First-principles data

Within GGA-PBEsol, VW2 (Fmmm, No. 69) ((001) in-plane biaxial strain of -0.8%) is found to have a calculated E_gap of 0.00 eV. Pd2TeSeS2 (Pc) (+3.6% uniaxial strain along [001]) was studied in GGA-PBEsol (remark: doubtful: it relaxed to a cell whose proportions differ from the given one's by over 8%), where its volume per atom equals 21.6 Å³/atom. Sc2GaAlN4 (P3m1) (+1.6% biaxial strain in the (0001) plane, other dimensions held) was studied in CHGNet 0.3.0 (machine-learned potential), where its total energy per atom referenced to zero strain equals 6.485 meV atom⁻¹ and its half-trace of the in-plane stress tensor (compression negative) equals 4.909 GPa. MgSnGe2Sb4 (Cm, No. 8) (+1.5% [010] uniaxial strain) was studied in r²SCAN, where its average DOS within approximately ±0.2 eV of the Fermi level equals 0.347 states/eV per atom and its applied uniaxial stress (σ > 0 for tension) equals 0.916 GPa. Within GGA-PBEsol, Ti2GeSi3 (P2/c, No. 13) ((001) in-plane biaxial strain of +2%) is found to have a volume per atom of 14.7 Å³/atom. In2GaS3 (Immm, No. 71) was studied in GGA-PBEsol (remark: doubtful: it includes the strain energy of another functional's geometry), where its heat of formation equals -0.44 eV per atom. Within GGA-PBE, a 2D sheet of Bi2SeTe2 is found to have an ionisation energy of 5.46 eV. Within GGA-PBE, GeC2O6 (C222, No. 21) is found to have a CBM effective mass of 0.72 m₀.